Zr5Sn3P in P63/mcm, Cd substituting for Sn, 1 in 12 | PBEsol | mean density of states in a window of roughly ±0.4 eV centred on E_F: 0.572 states/eV per atom